Simulation summary

| Compound | Space group | Functional | Remark | Mean distance from the Sr site to its first shell of neighbours [Å] |
|---|---|---|---|---|
| Sr2Sb3AsP2 | P1 | hybrid DFT (HSE06) | doubtful: the result may have an error that comes from the set-up or the analysis | 3.604 |
| Sr2HfSe4 | P21/m | hybrid DFT (HSE06) | - | 3.303 |